crystal & space group & system & theory & remark & result \\
\hline
bare Rh(111) & - & C atom (bonded to H and 2 C, and to Rh of the surface) of intact adsorbed hexafluoroacetylacetone (enol), coverage 1.01 per nm² & r2SCAN ΔSCF on r2SCAN+rVV10 geometries & not checked against measurements & core-level C 1s binding-energy shift (relative to C bonded to H and 2 C in gaseous Hhfac, after adding the adsorbate-free surface's work function) -2.30 eV; initial-state part of the C 1s shift (relative to C bonded to H and 2 C in gaseous Hhfac, after adding the adsorbate-free surface's work function) 0.72 eV; final-state (screening) part of the C 1s shift (relative to C bonded to H and 2 C in gaseous Hhfac, after adding the adsorbate-free surface's work function) -3.02 eV \\
zinc blende GaSb & F$\bar{4}$3m & C interstitial, chemical potentials referenced to the elemental phases & rev-vdW-DF2 with HSE06 band edges & an unsure finite-size correction; a lower state may be missing; not converged with the cell's size; not checked against measurements & formation energy with Fermi level in mid gap 4.22 eV; most stable charge with Fermi level in mid gap 0.00 e \\
amorphous InGaZnO$_{4}$ & - & Zn atom (neighbours O at 1.92 and 2.00 Å; nearest metal Zn at 2.74 Å; 1.84 Å from the defect) with the most spin in its sphere at an O vacancy (charge +1; the missing O was bonded to 1 Ga and 2 Zn; nearest metals Zn at 1.8 Å, Zn at 2.6 Å, Ga at 3.5 Å, Zn at 3.6 Å and Zn at 3.6 Å) & HSE06 on r2SCAN geometries & a learned potential made the glass; it may ionize in a larger cell; this form is never the stable one in HSE06 & net s spin on the atom (in its PAW sphere) 0.167 electrons; net p spin on the atom (in its PAW sphere) 0.063 electrons; net d spin on the atom (in its PAW sphere) 0.001 electrons \\
AlCl3 on AlN(0001) with F:top-Al = 3:4 & - & coverage 1.00 per nm², intact & r2SCAN+rVV10 & partly dissociated, with a bond stretched by over 18%; the slab has an unscreened polarization field; at best metastable, as a reacted form is lower in r2SCAN+rVV10; a bond of the surface opens & shortest bond from adsorbate Cl to surface Al 2.21 Å; shortest bond from adsorbate Al to surface F 1.76 Å; largest change in Al-Cl bond length on adsorption 0.493 Å \\
aqueous reaction of HF with Si(NHSiH$_{3}$)$_{2}$(OH)–NHSiH$_{3}$ (a molecular model of silicon nitride) to cleave the Si–N linkage & - & 1 M etchant, 3 more waters treated explicitly, associative channel & DLPNO-CCSD(T)/CBS//B3LYP-D4 plus ωB97M-V/SMD solvation & this method missed its lab check; ωB97M-V's Si-N barriers are far below those from measured etch rates & Gibbs energy barrier at 25 °C (largest rise from the reactants or any minimum reached first) 52.6 kJ/mol; log10 of the Eyring rate per bond in s⁻¹ (25 °C, 1 mol/L of etchant) 3.6 \\
unsupported (0001) nanosheet of 2 cation layers taken from the wurtzite polymorph of GaN (P6_3mc) & - & 2×2 slab, F⁻ on the positive side and H⁺ on the negative side, each at a coverage of 3 per 35 Å² & one-shot HSE06 on r2SCAN+rVV10 orbitals and geometries & not checked against measurements; sensitive to the arrangement of H; the k-mesh can miss a band edge & ionisation energy (polarization's positive face) 7.74 eV; ionisation energy (polarization's negative face) 4.81 eV; electron affinity (polarization's positive face) 4.45 eV; electron affinity (polarization's negative face) 1.53 eV; calculated band gap (counting any surface states) 3.28 eV \\
scission of surface-bound CH$_{3}$CC into surface-bound CH$_{3}$C and a carbon adatom on Ru(0001) & - & - & harmonic transition-state theory on r2SCAN+rVV10//rev-vdW-DF2 & the same calculation in rev-vdW-DF2 missed its lab check on barriers & log10 of the forward rate constant in s⁻¹ (200 °C) 2.9; log10 of the forward rate constant in s⁻¹ (300 °C) 4.6; log10 of the forward rate constant in s⁻¹ (400 °C) 5.9; log10 of the backward rate constant in s⁻¹ (300 °C, per site at unit coverages) 0.4 \\
RhCl(PF3)2 + HCOOH → Rh(HCOO)(PF3)2 + HCl (gas-phase protonolysis) & - & - & PBE0-D3(BJ)//ωB97X-D3(BJ) & the same calculation in ωB97M-V missed its lab check on transition metals' reaction enthalpies & reaction enthalpy at 298 K -13.1 kJ/mol \\
rutile SnO2 & P42/mnm & Br on O's site & DD-RSH-CAM & - & distance from the Br atom to its nearest neighbour, Sn (charge +1) 2.43 Å; displacement of the Br atom from the lattice site (charge +1) 0.45 Å \\
α-cristobalite SiO$_{2}$(101) with single silanols (one OH per surface Si) at 4.9 per nm² & - & reaction O-Zr(NEtMe)3* + NH3 → O-Zr(NH2)(NEtMe)2* + HNEtMe (co-reactant's ligand exchange; following O-H* + Zr(NEtMe)4 → O-Zr(NEtMe)3* + HNEtMe; the grafted Zr is bonded to one O and one OH of the surface), in-plane supercell area 1.63 nm² & transition-state theory on RPBE//r2SCAN+rVV10 & r2SCAN+rVV10 missed its lab check on barriers; a lower path may exist; the products lie above the transition state & log10 of the rate of crossing the barrier in s⁻¹ (from the gas at 1 Torr, per free site, 100 °C) -1.0; log10 of the rate of crossing the barrier in s⁻¹ (from the gas at 1 Torr, per free site, 200 °C) -0.5; log10 of the rate of crossing the barrier in s⁻¹ (from the gas at 1 Torr, per free site, 300 °C) -0.1; log10 of the rate of crossing the barrier in s⁻¹ (from the gas at 1 Torr, per free site, 400 °C) 0.2; log10 of the rate constant of crossing the barrier in s⁻¹ (from the adsorbed state, 100 °C) 7.2; log10 of the rate constant of crossing the barrier in s⁻¹ (from the adsorbed state, 200 °C) 8.2 \\
Mo & Im$\bar{3}$m & [$\bar{1}$11] step on the (211) surface, obtained from the unreconstructed stepped (734) surface with single-layer steps and 15.5 Å terraces & RPBE on rescaled PBEsol geometries & such dipoles came out smaller than the few measured ones & step dipole moment per period (positive if it lowers the work function) -0.045 D \\
gas-phase reaction MoCpEt(CO)3 → MoEt(CO)3 + Cp & - & - & PBE0-D3(BJ) & - & shortest Mo-C distance to the leaving ligand in the reactant 2.323 Å; longest Mo-C distance to the leaving ligand in the reactant 2.377 Å; total Wiberg-Mayer bond order to the leaving ligand 1.19; Bader charge on the leaving ligand in the reactant -0.33 e; electronic dissociation energy to unrelaxed fragments 555 kJ/mol \\
m-HfO$_{2}$ & - & Mg on the Hf site neighboring N on the O site, charge state +2, 3-fold coordinated O site, C1 symmetry & r²SCAN & - & bond length N-O (the shortest at the defect) 1.317 Å; net spin moment 1 μB \\
SiH$_{3}$SiH$_{2}$SiH$_{2}$/C54-TiSi$_{2}$(111) (Si termination, Br precoverage 8.8 nm⁻²) & - & slab cell with a surface area of 1.36 nm² & rev-vdW-DF2 & the surface itself rearranges; the layer rearranges into a higher form than its reference, and a lower one may exist; the layer has a lower arrangement that the search missed; the search may have missed a lower arrangement of the layer; may include a further rebuilding of the surface; the layer is metastable & shortest bond from adsorbate Si to surface Si 2.38 Å; longest Si-H bond length within the adsorbate 1.50 Å; longest Si-Si bond length within the adsorbate 2.36 Å \\
Cu & Fm$\bar{3}$m & Ni_Cu at the (111) extrinsic stacking fault & RPBE on r2SCAN geometries & not checked against measurements & segregation energy (on the site nearest the fault plane, negative if bound) 0.013 eV; segregation energy (on the lowest site near the fault, negative if bound) 0.005 eV \\
gaseous SiH2F & - & name: fluorosilyl radical & B2GP-PLYP-D3(BJ)//ωB97X-D3(BJ) & not checked against measurements & vertical ionization energy 9.09 eV; vertical electron affinity 0.77 eV; anion vertical detachment energy 1.89 eV \\
alpha-Al$_{2}$O$_{3}$ & R$\bar{3}$c & Zn on the Al site, defect charge -1, concentration 1e20 cm⁻³, carrier-phonon scattering not included & HSE06 (partly with r2SCAN force constants) + T-matrix and Boltzmann transport & the same calculation in r2SCAN missed its lab check on dopants that give free carriers; the defect's scattering is probably a little low & lattice thermal conductivity at 300 K (perpendicular to c) 29.8 W/(m K); lattice thermal conductivity at 300 K (along c) 31.0 W/(m K) \\
(2×1) Si(001) with H termination everywhere else & - & band of the antisymmetric Si-H stretch of SiH2 bonded to two Si (one mode per cell) at the reacting site after the step Si2H6(g) → Si2H5* + H* (at the two atoms of one dimer (bare Si and bare Si)), 2.4 nm² per periodic cell & PBEsol & the product may have lower forms & mean length of the stretching bonds 1.502 Å \\
bare TiN(100) versus amorphous Si3N4 with 4.3 NH2 and 4.3 NH per nm² & - & initial uptake of (benzene)(1,3-cyclohexadiene)ruthenium after the inhibitor acetic acid (100 Pa; a full layer wherever it stays), precursor at 10 Pa & transition-state theory on optB88-vdW//r2SCAN+rVV10 (no better than guessing on published processes) & r2SCAN+rVV10 missed its lab check on sticking probabilities; first steps on ideal surfaces, not a film's selectivity; one patch of a glass that a learned potential made; the limits are for a further step that takes 1 s or no time; the slab has a lower form; this approach missed its lab check on selectivity; uptake on Si3N4 may be too low; uptake on TiN(100) is rough & lower limit of log10 of the uptake rate on TiN(100) over that on Si3N4 (150 °C) -33.0; lower limit of log10 of the uptake rate on TiN(100) over that on Si3N4 (250 °C) -26.8; lower limit of log10 of the uptake rate on TiN(100) over that on Si3N4 (350 °C) -22.5; upper limit of log10 of the uptake rate on TiN(100) over that on Si3N4 (150 °C) -21.7; upper limit of log10 of the uptake rate on TiN(100) over that on Si3N4 (250 °C) -14.8; upper limit of log10 of the uptake rate on TiN(100) over that on Si3N4 (350 °C) -11.2 \\
ferroelectric LiTaO$_{3}$ & - & Sb on the Li site & r²SCAN & - & distance from the Sb atom to its nearest neighbour, O (charge +4) 1.96 Å; displacement of the Sb atom from the lattice site (charge +4) 0.15 Å; distance from the Sb atom to its nearest neighbour, O (charge +2) 2.22 Å; displacement of the Sb atom from the lattice site (charge +2) 0.14 Å \\
a-In–Ga–Zn–O with cation ratio In:Ga:Zn = 2:1:1 & - & O atom (of a hydroxyl; neighbours In at 2.24 Å (which has 5 O), In at 2.35 Å (6 O), In at 2.48 Å (4 O); H at 0.968 Å; 0.97 Å from the defect) at interstitial H (charge -1; as a hydroxyl; nearest metals In at 2.7 Å, In at 2.8 Å, In at 2.9 Å, Ga at 2.9 Å and Ga at 2.9 Å) & r²SCAN & such values missed their lab check; a learned potential made the glass; metals trap two of the electrons, and in HSE06 such forms are almost never as stable as charge +1; includes a lasting rearrangement of the glass & quadrupole coupling C_Q of ¹⁷O -6.23 MHz; field-gradient asymmetry η 0.68 \\
Zn(OH)(H$_{2}$O)$_{2}$-OSn(OH)$_{3}$ + OH⁻ reaction in water (Zn-O cleavage, cluster model of In, Ga, Zn or Sn oxide, e.g. IGZO, ITO) & - & 1 M etchant, +3 explicit H2O, hydrolytic cleavage & PBE0-D3(BJ)/SMD//B3LYP-D4 & this method missed its lab check; the metal has fewer neighbors than in many solids, so may react far more easily than its film; the metal may hold too few waters; ωB97M-V's barriers on metals are below measured ones; forms with a further bridge, which can be much lower, were left out & Gibbs energy barrier at 25 °C (largest rise from the reactants or any minimum reached first) 57.1 kJ/mol; log10 of the Eyring rate per bond in s⁻¹ (25 °C, 1 mol/L of etchant) 2.8 \\
Cu2O(100) with 5.6 bridging OH per nm² (a model of copper's native oxide) & - & reaction HfCl4 → HfCl3* + Cl* at a full inhibitor layer of acetylacetone (enol) (bound by Hacac + OH* → C5H7O2* + H2O; 2.8 per nm²), 1.43 nm² cell, gas at 10 Pa & transition-state theory on HSE06-D3(BJ)//r2SCAN+rVV10 & not checked against measurements; from a constrained structure, not a true saddle; the top may be a constrained point on the way into the layer; with estimated vibrations & log10 of the rate constant of the reaction from the adsorbed state in s⁻¹ (250 °C) 8.6 \\
the gas-phase dissociation Cu(CO)3 → Cu(CO)2 + CO & - & - & CCSD(T)//ωB97X-D3(BJ) & not checked against measurements & bond dissociation energy at 0 K 0.88 eV \\
Ir (701) & Fm$\bar{3}$m & non-reconstructed, misoriented from the (100) plane & RPBE on rescaled PBEsol geometries & not checked against measurements & surface energy 2.73 J/m2 \\
cubic Y2O3 & Ia-3 & vacancy of Y, charge -2, spin 1/2, on the Y site with 6 O at a mean 2.28 Å, about C1 symmetry, nucleus: O with 4 Y at 2.27 to 2.37 Å, 2.76 Å from the atom with the most spin & HSE06 & this charge is never the stable one & net p spin on the atom (in its PAW sphere) 0.038 electrons \\
an O vacancy near the interface of amorphous SiO2 on amorphous InGaZnO4 (model 2) & - & 2.3 Å into the amorphous InGaZnO4 from interface 1 & HSE06 & one site in one model; one charge is only metastable; the defect moves or rebonds away from this site; an unsure charge correction; a lower structure may be missing; this method missed its lab check & transition level above valence band of amorphous InGaZnO4 (+2/+1) 4.73 eV \\
initially bare bixbyite In$_{2}$O$_{3}$(111) surface at an adsorbed HCl coverage of 1.7 nm⁻² & - & removal of one surface atom as H2O(g), 1.78 nm² slab cell & RPBE//r2SCAN+rVV10 & not checked against measurements; an upper bound & removal energy (at the easiest site found, with any ligands taken from the surface) 1.83 eV \\
the gas-phase dissociation CBrI2 → CI2 + Br & - & - & PBE0-D3(BJ)//ωB97X-D3(BJ) & not checked against measurements & bond dissociation energy at 0 K 2.65 eV \\
gas-phase dissociative electron attachment e⁻ + Ti(OMe)4(OH2) → Ti(OMe)3(OH2) + OCH3⁻ & - & - & B2GP-PLYP-D3(BJ)//ωB97X-D3(BJ) & not checked against measurements & thermochemical threshold energy at 0 K 2.57 eV \\
reaction Ti(N(CH3)2)* → Ti(CH3NCH2)* + H* on Al-terminated γ-TiAl(110) & - & - & harmonic transition-state theory on RPBE//rev-vdW-DF2 & the barrier may be too low, as DFT didn't follow the whole path & log10 of the forward rate constant in s⁻¹ (200 °C) 7.1; log10 of the forward rate constant in s⁻¹ (300 °C) 8.1; log10 of the forward rate constant in s⁻¹ (400 °C) 8.8; log10 of the backward rate constant in s⁻¹ (300 °C, per site at unit coverages) 6.0 \\
Ge dangling bond with two Ge and one Si back-bond near the SiO$_{2}$/Si$_{0.25}$Ge$_{0.75}$(001) interface, the Si$_{0.25}$Ge$_{0.75}$ relaxed & - & 0.5 Å into the Si0.25Ge0.75 from interface 2, total charge +1, reaction: Ge-H + H on an anion → bare Ge + H2 & r²SCAN & one path at one site in one model; the same calculation in HSE06 missed its lab check & energy of the initial state relative to the neutral dangling bond alone, H2 in the gas and a hole at the valence edge of Si0.25Ge0.75 0.54 eV; energy of the transition state relative to the neutral dangling bond alone, H2 in the gas and a hole at the valence edge of Si0.25Ge0.75 1.05 eV; energy of the final state relative to the neutral dangling bond alone, H2 in the gas and a hole at the valence edge of Si0.25Ge0.75 0.72 eV \\